Within r²SCAN+rVV10, Nb2WTe4Se2 (R3m) is found to have a Fermi-level DOS projected onto Nb 4d orbitals (per eV per Nb atom) of 0.76, a Fermi-level DOS projected onto W 5d orbitals (per eV per W atom) of 0.11, a Fermi-level DOS projected onto Te 5s orbitals (per eV per Te atom) of 0.004, a Fermi-level DOS projected onto Te 5p orbitals (per eV per Te atom) of 0.21 and a Fermi-level DOS projected onto Se 4p orbitals (per eV per Se atom) of 0.027. K2CaCdSb2 (P-4m2) was studied in r²SCAN+rVV10, where its n(Sb 5p) per atom summed over filled states equals 4.7 and its band center ε_5p − E_VBM of occupied Sb states equals -0.98 eV. RbYZnS3 (Cmcm) was studied in r²SCAN+rVV10, where its E_hull equals 8 meV per atom, its cohesion energy equals 4.45 eV per atom and its ρ equals 3.69 g/cm3. La2YNi2 (Cmmm) was studied in r2SCAN, where its L* equals 81, its CIELAB a* equals 1, its CIELAB yellow-blue coordinate b* equals -1 and its CIELAB chroma C* equals 1.